According to r2SCAN meta-GGA, interstitial carbon (C<sub>i</sub>) in Y<sub>2</sub>O<sub>3</sub> glass (⟨…⟩ over sites) (remark: the same calculation in HSE06 failed its lab check; a learned potential made the glass) has a (2−/3−) defect level above the top of the valence band of 3.33 eV, a (3−/4−) defect level above the top of the valence band of 3.13 eV, a (4+/2+) defect level above the top of the valence band of 1.79 eV, a (2+/0) defect level above the top of the valence band of 2.87 eV, a (+/−) defect level above the top of the valence band of 2.72 eV and a (2−/4−) defect level above the top of the valence band of 3.23 eV.